Relaxed structures from a DFT study of Pt on Al's site in GaAl3P4 (P-43m)

They can include metastable forms and reference structures, such as a clean host or a free molecule. Learned potentials proposed many of the starting structures, and made any amorphous part.

A periodic cell (Al17Ga6P24Pt, charge +3), relaxed in DD-RSH-CAM:
48
Lattice="-5.4726 -5.4726 5.4726 -5.4726 5.4726 5.4726 -5.4726 0 -10.9453" pbc="T T T"
P -6.833 1.393 -6.877
Al -8.204 -2.665 -5.509
Ga -10.89 0.025 -5.523
Ga -5.383 -0.02 -5.465
Al -8.234 2.805 -5.454
P -9.628 -4.061 -4.069
P -12.285 -1.414 -4.075
P -6.839 -1.366 -4.129
P -9.573 1.373 -4.124
P -4.115 1.381 -4.085
Al -8.185 0.023 -2.816
Pt -10.964 -2.738 -2.733
Al -13.721 0.019 -2.676
Al -2.747 -0.023 -2.747
Al -10.956 2.734 -2.746
Al -5.489 2.724 -2.708
P -9.623 -1.413 -1.417
P -4.104 -1.388 -1.388
P -6.873 1.339 -1.375
P -12.34 1.379 -1.365
P -9.575 4.066 -1.379
Al -8.189 -2.821 0.009
Ga -11.024 0.024 0.028
Ga -5.485 -0.032 -0.027
Ga -0.113 -0.018 -0.031
Al -8.202 2.714 0.002
P -6.869 -1.385 1.336
P -12.338 -1.36 1.395
P -9.561 1.335 1.351
P -4.146 1.37 1.364
P -6.858 4.086 1.37
Al -2.76 -0.009 2.641
Al -5.474 -2.752 2.686
Al -8.217 -0.039 2.725
Al -10.928 2.723 2.709
Al -5.511 2.724 2.743
Al -13.683 -0.006 2.815
P -6.853 -4.09 4.064
P -9.567 -1.383 4.111
P -4.106 -1.364 4.065
P -6.876 1.336 4.103
P -12.291 1.37 4.088
P -4.129 4.108 4.113
Al -8.248 -2.818 5.443
Ga -10.953 -0.033 5.476
Al -8.235 2.712 5.452
P -9.564 1.335 6.827
P -6.864 4.068 6.834

A periodic cell (Al17Ga6P24Pt, charge +2, net moment 1 μB), relaxed in DD-RSH-CAM:
48
Lattice="-5.4726 -5.4726 5.4726 -5.4726 5.4726 5.4726 -5.4726 0 -10.9453" pbc="T T T"
P -6.855 -1.367 -9.558
P -6.909 1.454 -6.86
Al -8.154 -2.671 -5.516
Ga -5.406 0.043 -5.509
Ga -10.92 -0.024 -5.45
Al -8.264 2.804 -5.428
P -9.508 -4.025 -4.077
P -6.805 -1.338 -4.145
P -9.585 1.369 -4.098
P -12.329 -1.432 -4.005
Al -8.173 0.014 -2.806
Pt -10.949 -2.792 -2.741
Al -13.725 0.021 -2.669
Al -2.735 -0.009 -2.736
Al -10.947 2.746 -2.737
Al -5.469 2.729 -2.716
P -9.579 -1.441 -1.46
P -4.093 -1.383 -1.379
P -12.309 1.373 -1.374
P -6.863 1.356 -1.38
P -9.565 4.102 -1.387
Al -8.176 -2.802 -0.008
Ga -10.975 -0.024 -0.024
Ga -5.483 -0.019 -0.02
Ga -0.067 0.042 0.032
Al -8.206 2.731 -0.005
P -6.865 -1.377 1.346
P -9.56 1.33 1.337
P -9.567 -4.085 1.379
P -12.312 -1.364 1.382
P -4.156 1.373 1.382
P -6.851 4.089 1.379
Al -5.479 -2.738 2.715
Al -8.21 -0.023 2.735
Al -2.773 0.009 2.688
Al -10.912 2.736 2.699
Al -13.641 0.004 2.787
Al -5.508 2.734 2.773
P -6.852 -4.08 4.096
P -9.559 -1.378 4.122
P -4.107 -1.362 4.096
P -6.86 1.329 4.136
P -12.264 1.375 4.089
P -4.145 4.134 4.143
Al -8.245 -2.798 5.481
Ga -10.937 -0.018 5.49
Al -8.213 2.731 5.478
P -9.563 1.361 6.851

A periodic cell (Al17Ga6P24Pt, charge +1), relaxed in DD-RSH-CAM:
48
Lattice="-5.4726 -5.4726 5.4726 -5.4726 5.4726 5.4726 -5.4726 0 -10.9453" pbc="T T T"
P -6.863 -1.345 -9.543
P -6.987 1.49 -6.875
P -9.586 -1.377 -6.819
Ga -5.434 0.1 -5.567
Al -8.112 -2.69 -5.52
Ga -10.985 -5.372 -5.379
Ga -10.961 -0.085 -5.384
Al -8.307 2.787 -5.425
P -6.77 -1.319 -4.171
P -9.422 -3.994 -4.063
P -9.603 1.351 -4.082
P -12.394 -1.465 -3.951
Pt -10.949 -2.838 -2.75
Al -8.154 0.004 -2.806
Al -13.747 0.014 -2.664
Al -2.735 -0.003 -2.736
Al -10.945 2.752 -2.738
P -9.516 -1.482 -1.519
P -4.095 -1.38 -1.378
P -12.286 1.355 -1.392
P -6.854 1.372 -1.394
P -9.557 4.126 -1.401
Ga -10.933 -0.087 -0.091
Al -8.159 -2.787 -0.029
Ga -5.497 -0.013 -0.018
Al -8.212 2.74 -0.015
P -12.301 -1.383 1.349
P -9.567 1.317 1.31
P -9.553 -4.084 1.356
P -6.863 -1.379 1.358
P -4.178 1.371 1.391
P -6.849 4.093 1.378
Al -10.93 -2.742 2.731
Al -5.49 -2.735 2.742
Al -8.213 -0.01 2.736
Al -2.807 0.011 2.722
Al -10.902 2.738 2.68
Al -13.603 0.002 2.752
Al -5.521 2.735 2.793
P -6.865 -4.079 4.118
P -9.559 -1.382 4.116
P -12.244 1.373 4.081
P -6.857 1.314 4.164
P -4.184 4.154 4.17
Al -8.261 -2.785 5.504
Ga -10.925 -0.011 5.488
Al -8.209 2.741 5.49
P -9.572 1.377 6.866

A periodic cell (Al17Ga6P24Pt, net moment 1 μB), relaxed in DD-RSH-CAM with forces of up to 0.11 eV/Å left:
48
Lattice="-5.4726 -5.4726 5.4726 -5.4726 5.4726 5.4726 -5.4726 0 -10.9453" pbc="T T T"
P -6.84 -1.313 -9.556
Al -8.209 0.079 -8.199
P -9.546 -1.351 -6.86
P -6.97 1.53 -6.76
Al -8.09 -2.702 -5.579
Ga -5.487 0.094 -5.509
Ga -10.934 -5.382 -5.441
Ga -10.958 -0.087 -5.426
Al -8.328 2.774 -5.366
P -9.447 -3.952 -4.189
P -6.807 -1.347 -4.136
P -9.626 1.327 -4.05
P -12.308 -1.521 -4.049
Pt -10.945 -2.927 -2.74
Al -13.663 -0.063 -2.727
Al -8.231 -0.067 -2.747
Al -2.737 -0.007 -2.736
Al -5.499 2.735 -2.737
Al -10.947 2.76 -2.738
P -6.814 -4.088 -1.367
P -9.59 -1.521 -1.419
P -4.096 -1.38 -1.366
P -12.264 1.327 -1.422
P -6.884 1.352 -1.393
P -9.582 4.158 -1.39
Al -8.187 -2.761 0.017
Ga -10.934 -0.086 -0.045
Ga -5.493 -0.001 -0.01
Al -8.228 2.751 -0.024
P -9.576 1.344 1.333
P -9.571 -4.091 1.388
P -12.346 -1.351 1.391
P -6.842 -1.374 1.38
P -4.135 1.382 1.366
P -6.85 4.092 1.369
Al -5.45 -2.734 2.736
Al -8.212 0.005 2.737
Al -13.683 0.077 2.727
Al -10.927 2.736 2.711
Al -5.494 2.733 2.762
P -6.848 -4.088 4.086
P -9.581 -1.376 4.093
P -6.845 1.34 4.141
P -4.141 4.124 4.133
Al -8.235 -2.761 5.457
Ga -10.93 0 5.481
Al -8.192 2.749 5.499
P -9.54 1.354 6.866

A periodic cell (Al17Ga6P24Pt, charge -1, net moment 2 μB), relaxed in DD-RSH-CAM:
48
Lattice="-5.4726 -5.4726 5.4726 -5.4726 5.4726 5.4726 -5.4726 0 -10.9453" pbc="T T T"
P -6.845 -1.335 -9.56
Al -8.222 0.023 -8.173
P -6.936 1.424 -6.804
Al -8.162 -2.738 -5.51
Ga -5.511 0.046 -5.505
Ga -10.909 -5.429 -5.444
Ga -10.97 -0.051 -5.418
Al -8.256 2.736 -5.435
P -9.476 -4.06 -4.147
P -6.832 -1.369 -4.106
P -9.601 1.362 -4.073
P -12.304 -1.426 -4.024
Pt -10.944 -2.881 -2.746
Al -13.675 -0.019 -2.736
Al -8.223 -0.023 -2.736
Al -2.737 0.007 -2.736
Al -10.946 2.749 -2.737
P -6.836 -4.1 -1.374
P -9.596 -1.432 -1.445
P -4.099 -1.37 -1.366
P -12.291 1.363 -1.401
P -6.854 1.381 -1.387
P -9.576 4.137 -1.384
Ga -10.924 -0.051 -0.055
Al -8.224 -2.723 -0.032
Ga -5.487 0.008 -0.002
Al -8.226 2.748 -0.015
P -9.563 -4.101 1.357
P -12.305 -1.381 1.367
P -6.857 -1.373 1.371
P -9.581 1.363 1.355
P -4.112 1.372 1.373
P -6.849 4.102 1.366
Al -10.935 -2.74 2.724
Al -5.488 -2.736 2.749
Al -13.667 0.019 2.702
Al -8.211 0.013 2.738
Al -10.942 2.736 2.729
Al -5.48 2.734 2.743
P -6.857 -4.098 4.118
P -9.567 -1.374 4.102
P -4.113 -1.379 4.108
P -6.84 1.363 4.12
P -4.117 4.1 4.105
Al -8.198 -2.72 5.507
Ga -10.934 0.009 5.474
Al -8.196 2.749 5.49
P -9.57 1.384 6.861

A periodic cell (Al17Ga6P24Pt, charge -2, net moment 1 μB), relaxed in DD-RSH-CAM:
48
Lattice="-5.4726 -5.4726 5.4726 -5.4726 5.4726 5.4726 -5.4726 0 -10.9453" pbc="T T T"
P -6.84 -1.34 -9.573
Al -8.18 0.05 -8.165
P -9.549 -1.379 -6.847
P -6.876 1.45 -6.821
Ga -10.883 -5.432 -5.457
Al -8.178 -2.784 -5.503
Ga -5.55 0.04 -5.498
Al -8.254 2.688 -5.453
P -9.555 -4.022 -4.133
P -6.855 -1.392 -4.095
P -9.616 1.324 -4.074
P -4.112 1.357 -4.105
Al -5.506 2.732 -2.771
Pt -10.955 -2.751 -2.743
Al -5.49 -2.741 -2.73
Al -8.263 -0.073 -2.7
Al -2.745 -0.001 -2.742
Al -10.953 2.73 -2.742
P -6.867 -4.102 -1.368
P -4.109 -1.372 -1.364
P -12.288 1.326 -1.409
P -6.869 1.368 -1.391
P -9.594 4.133 -1.382
P -9.562 -1.469 -1.346
Al -8.203 -2.718 0.03
Ga -10.914 -0.076 -0.036
Ga -5.492 0.011 0.005
Al -8.236 2.745 -0.022
P -12.355 -1.379 1.364
P -6.827 -1.371 1.412
P -9.593 1.377 1.365
P -4.096 1.371 1.358
P -6.852 4.1 1.355
Al -13.725 0.049 2.681
Al -8.218 0.022 2.734
Al -5.473 2.731 2.722
Al -5.457 -2.741 2.762
P -6.85 -4.117 4.095
P -9.609 -1.372 4.055
P -6.842 1.379 4.101
P -4.106 4.08 4.087
Al -8.229 -2.718 5.434
Ga -5.517 -0.076 5.496
Ga -10.944 0.012 5.457
Al -8.2 2.745 5.488
P -6.873 -1.465 6.807
P -9.566 1.366 6.857
Al -8.171 -0.072 8.163

A periodic cell (Al17Ga6P24Pt, charge -3), relaxed in DD-RSH-CAM:
48
Lattice="-5.4726 -5.4726 5.4726 -5.4726 5.4726 5.4726 -5.4726 0 -10.9453" pbc="T T T"
Al -8.186 0.003 -8.142
P -6.827 1.374 -6.871
P -9.585 -1.403 -6.828
Ga -5.583 -0.014 -5.498
Al -8.187 2.654 -5.52
Al -8.25 -2.82 -5.443
P -9.609 -4.1 -4.093
P -12.297 -1.399 -4.104
P -6.898 -1.41 -4.065
P -4.122 1.345 -4.133
P -9.592 1.354 -4.104
Pt -10.959 -2.755 -2.749
Al -5.514 -2.742 -2.718
Al -8.277 -0.037 -2.685
Al -2.752 0.012 -2.746
Al -10.956 2.709 -2.745
P -6.892 -4.112 -1.376
P -9.614 -1.404 -1.389
P -4.114 -1.371 -1.368
P -12.321 1.353 -1.392
P -6.844 1.388 -1.389
P -9.593 4.111 -1.387
Al -8.268 -2.69 -0.033
Ga -16.328 -0.014 0.004
Ga -10.907 -0.034 -0.042
Ga -5.485 0.016 0.008
Al -8.238 2.74 -0.021
P -12.323 -1.401 1.335
P -6.85 -1.381 1.383
P -1.372 -1.362 1.368
P -9.592 1.397 1.394
P -4.068 1.361 1.357
P -6.859 4.102 1.355
Al -10.951 -2.737 2.694
Al -13.722 0.004 2.651
Al -8.216 0.018 2.73
Al -5.454 2.73 2.696
Al -5.493 -2.738 2.764
P -4.072 4.059 4.047
P -6.85 -4.133 4.113
P -9.59 -1.378 4.072
P -6.844 1.404 4.066
Ga -10.957 0.013 5.449
Al -8.168 -2.688 5.485
Ga -5.529 -0.036 5.491
Al -8.205 2.741 5.479
P -9.601 1.388 6.845
Al -8.167 -0.038 8.139

A periodic cell (Al17Ga6P24Pt, charge +1, net moment 2 μB), relaxed in DD-RSH-CAM:
48
Lattice="-5.4726 -5.4726 5.4726 -5.4726 5.4726 5.4726 -5.4726 0 -10.9453" pbc="T T T"
P -6.843 -1.355 -9.565
P -9.54 -1.348 -6.866
P -6.865 1.476 -6.82
Al -8.155 -2.696 -5.525
Ga -10.927 -0.037 -5.472
Ga -5.44 0.042 -5.484
Al -8.265 2.78 -5.42
P -9.559 -4 -4.125
P -6.823 -1.355 -4.124
P -9.591 1.345 -4.086
P -4.104 1.378 -4.075
Al -8.219 -0.038 -2.758
Pt -10.947 -2.735 -2.734
Al -13.675 -0.035 -2.715
Al -2.736 -0.016 -2.737
Al -10.947 2.742 -2.737
Al -5.504 2.732 -2.729
P -4.097 -1.381 -1.369
P -12.301 1.348 -1.387
P -6.88 1.347 -1.382
P -9.577 4.116 -1.381
P -9.566 -1.468 -1.346
Al -8.165 -2.784 0.048
Ga -10.966 -0.034 0.001
Ga -5.485 -0.01 -0.011
Al -8.217 2.736 -0.008
P -6.834 -1.373 1.384
P -12.352 -1.348 1.398
P -9.571 1.349 1.353
P -4.129 1.377 1.366
P -6.848 4.09 1.369
Al -5.444 -2.738 2.727
Al -8.211 -0.008 2.736
Al -2.721 0.053 2.705
Al -10.929 2.735 2.722
Al -13.698 0.053 2.765
Al -5.492 2.732 2.751
P -6.843 -4.091 4.074
P -9.589 -1.374 4.088
P -6.85 1.346 4.123
P -12.292 1.379 4.105
P -4.127 4.116 4.121
Al -8.255 -2.783 5.424
Ga -5.506 -5.432 5.478
Ga -10.936 -0.008 5.481
Al -8.204 2.735 5.482
P -6.862 -1.469 6.827
P -9.543 1.349 6.854

A periodic cell (Al17Ga6P24Pt, charge -1), relaxed in DD-RSH-CAM:
48
Lattice="-5.4726 -5.4726 5.4726 -5.4726 5.4726 5.4726 -5.4726 0 -10.9453" pbc="T T T"
P -6.836 -1.319 -9.563
Al -8.179 0.103 -8.194
P -9.52 -1.352 -6.87
P -6.913 1.547 -6.793
Al -8.117 -2.751 -5.568
Ga -10.916 -5.381 -5.452
Ga -5.523 0.091 -5.515
Al -8.321 2.723 -5.398
P -9.525 -3.926 -4.172
P -6.827 -1.37 -4.136
P -9.635 1.286 -4.059
P -4.115 1.363 -4.08
Al -5.547 2.725 -2.771
Pt -10.954 -2.752 -2.744
Al -8.265 -0.121 -2.717
Al -2.747 -0.022 -2.745
Al -10.957 2.73 -2.746
P -6.834 -4.096 -1.366
P -4.104 -1.391 -1.366
P -12.277 1.287 -1.434
P -6.905 1.338 -1.401
P -9.604 4.153 -1.403
P -9.531 -1.566 -1.314
Ga -10.925 -0.119 -0.043
Ga -5.501 -0.004 -0.012
Al -8.25 2.746 -0.039
Al -8.147 -2.764 0.083
P -9.591 1.346 1.334
P -4.133 1.376 1.348
P -6.861 4.083 1.349
P -12.394 -1.352 1.381
P -6.807 -1.372 1.422
Al -8.22 0.01 2.73
Al -13.733 0.104 2.703
Al -10.945 2.73 2.714
Al -5.493 2.731 2.74
Al -5.425 -2.745 2.751
P -9.637 -1.376 4.033
P -6.854 -4.107 4.065
P -6.846 1.349 4.12
P -4.139 4.104 4.117
Al -8.292 -2.762 5.374
Ga -5.516 -0.12 5.496
Ga -10.938 -0.004 5.465
Al -8.19 2.744 5.495
P -6.908 -1.567 6.772
P -9.538 1.341 6.857
Al -8.175 -0.12 8.167

A periodic cell (Al17Ga6P24Pt, net moment 3 μB), relaxed in DD-RSH-CAM:
48
Lattice="-5.4726 -5.4726 5.4726 -5.4726 5.4726 5.4726 -5.4726 0 -10.9453" pbc="T T T"
P -6.843 1.374 -6.843
Al -8.219 -2.728 -5.473
Ga -5.47 -0.009 -5.473
Al -8.203 2.744 -5.471
P -9.582 -4.096 -4.097
P -12.311 -1.377 -4.095
P -6.858 -1.376 -4.093
P -9.571 1.375 -4.104
Pt -10.95 -2.74 -2.734
Al -5.478 -2.737 -2.737
Al -13.675 0.005 -2.73
Al -8.216 0.005 -2.743
Al -2.738 0.004 -2.737
Al -10.948 2.732 -2.736
Al -5.476 2.736 -2.733
P -6.846 -4.098 -1.371
P -15.035 -1.377 -1.379
P -9.58 -1.38 -1.379
P -4.097 -1.378 -1.379
P -12.323 1.377 -1.366
P -6.851 1.372 -1.37
P -9.571 4.091 -1.375
Al -8.216 -2.744 0
Ga -10.95 -0.003 -0.001
Ga -5.472 -0.007 -0.003
Al -8.21 2.737 0.002
P -9.577 -4.099 1.376
P -12.323 -1.367 1.381
P -6.853 -1.375 1.373
P -9.571 1.375 1.377
P -4.102 1.375 1.373
P -6.85 4.097 1.379
Al -5.473 -2.737 2.733
Al -13.691 0.007 2.747
Al -8.211 0 2.736
Al -2.73 0.006 2.726
Al -5.472 2.737 2.738
P -6.845 -4.099 4.097
P -9.567 -1.377 4.099
P -4.097 -1.369 4.091
P -6.851 1.374 4.096
Al -8.204 -2.744 5.474
Ga -10.946 -0.007 5.473
Ga -5.468 -0.002 5.469
Al -8.211 2.737 5.472
Ga -5.477 5.465 5.47
P -9.569 1.372 6.843
P -6.848 4.094 6.847
